Calculated properties

When an isolated slab of 6 cation layers cleaved from bulk brookite TiO₂ parallel to (100) (indices for (a, b, c) = (9.2, 5.4, 5.1) Å, 4 H₂O(ads) per 28 Å² on each side) is calculated with r2SCAN+rVV10 (remark: not checked against measurements; some molecules are loosely bound and turn easily; sensitive to the arrangement of H; the k-mesh can miss a band edge), the electron affinity from the bulk CBM, averaged over both surfaces is 3.91 eV.
When an isolated neutral Ne–Kr atom pair (pair energy minus the sum of the isolated-atom energies, lowest state found) is calculated with scalar-relativistic MP2 (remark: the same calculation in r2SCAN missed its lab check on noble gases' repulsion below 80 eV), the interatomic potential energy U(r) at r = 2.8 Å is 0.082 eV and the interatomic potential energy U(r) at r = 3 Å is 0.029 eV.
We ran hybrid DFT (HSE06) on an N vacancy near the interface of SiO₂ on Si₃N₄ (3.6 Å deep in the a-Si₃N₄ layer measured from interface 2, bonded to 3 Si) (remark: one site in one model) and found that its net spin polarization N↑ − N↓ in charge state 0 is 1 Bohr magnetons, its shortest distance between Si atoms on opposite sides of the vacancy, charge state 0 is 3.32 Å and its largest Hirshfeld-projected spin on any one atom, an Si atom, charge state 0 is 0.53 Bohr magnetons.
When the reaction MoOCl4 → MoOCl3* + Cl* at a full inhibitor layer of aniline (bound by aniline → C6H6N* + ½ H2; 4.5 per nm²) on TiN (100), bare (lateral cell area: 1.78 nm²) is calculated with rev-vdW-DF2//r2SCAN+rVV10 (remark: not checked against measurements; an unconfirmed saddle; its electronic state is in doubt; the adsorbed precursor is ionized, so this holds only at about one per cell; the top may be a constrained point on the way into the layer), the energy barrier with respect to the adsorbed state is 1.18 eV.
We ran PBE0-D3(BJ)//ωB97X-D3(BJ) on the gas-phase ion-pair formation e⁻ + TaCl5(AsH3) → TaCl5⁻ + AsH3⁺ + e⁻ (remark: not checked against measurements) and found that its thermochemical threshold at 0 K is 7.73 eV.
We ran DFT (r2SCAN) on the point defect Wᵢ in 4H-SiC (4H host, defect charge 0) and found that its 3-atom average of the C net atomic charge (Bader) at 2.2 Å from the defect center is -2.67 e, its 3-atom average of the Si net atomic charge (Bader) at 2.2 Å from the defect center is 2.61 e, its 3-atom average of the C net atomic charge (Bader) at 2.3 Å from the defect center is -2.55 e, its 2-atom average of the Si net atomic charge (Bader) at 2.4 Å from the defect center is 2.60 e, its Bader atomic charge at a single Si site (distance to defect centre: 2.5 Å) is 2.62 e and its 3-atom average of the Si net atomic charge (Bader) at 3.7 Å from the defect center is 2.73 e.
We ran ωB97M-V//ωB97X-D3(BJ) on electron-impact ion-pair formation of Te⁺ and H⁻ from gas-phase TeH (remark: not checked against measurements) and found that its thermochemical threshold at 0 K is 10.97 eV.
We ran TASK on r2SCAN geometries on Bi-doped Si₃Ge (P-4m2, 0.694% of Si sites substituted, 2.5×10²⁰ cm⁻³) (ordered alloy, periodic array of neutral dopants, site beside 2 Si and 2 Ge, at the undoped r2SCAN lattice, site symmetry mm2, no spin-orbit coupling) (remark: not checked against measurements; another form is close in energy, and other methods may prefer it; the sampled k-points may miss some valleys) and found that its electron Fermi energy (EF − Ec) with the donors replaced by host atoms and their electrons compensated by jellium is 0.299 eV.
When the N_O defect in a-In-Ga-Zn-O with a cation ratio of In:Ga:Zn = 3:2:1 (EF = EC, with ½N₂ and ½O₂ as reference states) is calculated with HISS (remark: a learned potential made the glass; not checked against measurements, and a related check on crystals missed), the σ of the defect formation energy E^f over all sampled sites for q = +1 is 0.51 eV and the σ of the defect formation energy E^f over all sampled sites for q = -1 is 0.34 eV.
We ran r2SCAN with HSE06 band edges on the point defect Si_O in alpha-Al₂O₃ (remark: an unsure finite-size correction; such peaks were too low in GaN) and found that its peak emission energy Eem for hole capture at charge +3 (if radiative) is 3.02 eV.
We ran HISS on the point defect Be_Si in quartz (SiO₂) (P3₂21, #154) (μ_tot(q = +1) = 1 μB, μ_tot(q = 0) = 0 μB) (remark: the same atoms are lower as another defect; the spin is unsure) and found that its configuration coordinate displacement ΔQ for the +1/0 transition is 2.50 amu^½ Å and its maximum displacement of any atom between the q = +1 and q = 0 geometries is 0.25 Å.
We ran HSE06 (partly with r2SCAN force constants) + T-matrix and Boltzmann transport on Cr on B's site in zinc-blende BP (F-43m) (neutral, 3 unpaired electrons, 1e20 defects/cm³) (remark: the same calculation in r2SCAN missed its lab check; leaves out scattering by the defect's spin or reorientation; rough, as its electronic state depends on the k-points; rough, as an atom is too loosely held to be harmonic) and found that its lattice thermal conductivity (LTC) at T = 200 K is 91.9 W/mK, its lattice thermal conductivity (LTC) at T = 400 K is 77.6 W/mK and its lattice thermal conductivity (LTC) at T = 600 K is 64.1 W/mK.
When the perovskite compound BaTiO₃ (unstressed R3m structure) is calculated with r2SCAN+rVV10 (remark: not checked against measurements), the average Ba–ligand bond length is 2.829 Å, the shortest Ba–ligand distance is 2.772 Å, the effective CN of Ba atoms is 11.9, the maximum atomic displacement of Ba relative to its ideal position is 0.10 Å, the average Ti–ligand bond length is 1.952 Å and the shortest Ti–ligand distance is 1.878 Å.
When gaseous RuOCl3⁺ (triplet, cation of: trichlorooxoruthenium) is calculated with PBE0-D3(BJ)//ωB97X-D3(BJ) (remark: the singlet is spin-contaminated, so the true gap is probably about twice this), the E(singlet) − E(triplet) is 0.20 eV.
We ran rev-vdW-DF2//r2SCAN+rVV10 on the reaction I(g) → I(surface) on initially clean Ir(111) after adsorption of 7.9 I atoms per nm² (lateral cell area of 0.76 nm²) (remark: r2SCAN+rVV10 missed its lab check) and found that its ΔEr averaged over coverage from 0 to this value is -2.41 eV.
We ran optB88-vdW//rev-vdW-DF2 on the (111) face of orthorhombic TiSi₂ (Fddd, #70) (outer planes as cut: Si/Si/Si/Ti at depths of 0.0/0.3/1.2/1.5 Å, axes: 4.8 × 8.3 × 8.5 Å) (remark: not checked against measurements; in this method the crystal is unstable against its neighbouring phases) and found that its surface formation energy (at mid-range chemical potentials) is 1.88 J/m².